compound	system	functional	remark	quadrupole coupling C_Q of ¹⁷O [MHz]	field-gradient asymmetry η
non-crystalline InGaZnO4	O atom (bonded to 2 In, 1 Ga and 1 Zn; to 1 In, 1 Ga and 1 Zn without the defect; 3.30 Å from the defect) at interstitial H (charge -1; as a hydroxyl; nearest metals Ga at 2.2 Å, Zn at 2.4 Å, Ga at 2.4 Å, In at 2.9 Å and Ga at 3.0 Å)	r²SCAN	such values missed their lab check; a learned potential made the glass; metals trap two of the electrons, and in HSE06 such forms are almost never as stable as charge +1; includes a lasting rearrangement of the glass	2.26	0.87